Simulation summary

C12H10BiI3N2 [P-1] / r2SCAN+rVV10 / nitrogen 2p occupation number per atom 3.5 / occupied N 2p band centre relative to the VBM -4.80 eV / hydrogen 1s occupation number per atom 0.7 / occupied H 1s band centre relative to the VBM -6.11 eV / carbon 2p occupation number per atom 2.8 / occupied C 2p band centre relative to the VBM -5.13 eV
cubic barium indium ruthenium oxide (Ba2InRuO6) [Fm-3m] / r2SCAN meta-GGA / ruthenium 4d occupation number per atom 5.6 / occupied Ru 4d band centre relative to the VBM -4.16 eV / oxygen 2p occupation number per atom 5.1 / occupied O 2p band centre relative to the VBM -2.56 eV
orthorhombic Ta-Nb-Mo compound Ta4NbMo3 [Pmmm] / r2SCAN meta-GGA / tantalum 5d occupation number per atom 3.9 / mean energy of the filled tantalum 5d states measured from the Fermi level -1.95 eV / niobium 4d occupation number per atom 4.3 / mean energy of the filled niobium 4d states measured from the Fermi level -1.80 eV / molybdenum 4d occupation number per atom 5.3 / mean energy of the filled molybdenum 4d states measured from the Fermi level -1.95 eV
orthorhombic titanium nickel germanide (TiNiGe) [Pnma] / r2SCAN meta-GGA / titanium 3d occupation number per atom 2.9 / mean energy of the filled titanium 3d states measured from the Fermi level -1.99 eV / nickel 3d occupation number per atom 8.9 / mean energy of the filled nickel 3d states measured from the Fermi level -2.36 eV / germanium 4s occupation number per atom 1.4 / mean energy of the filled germanium 4s states measured from the Fermi level -9.65 eV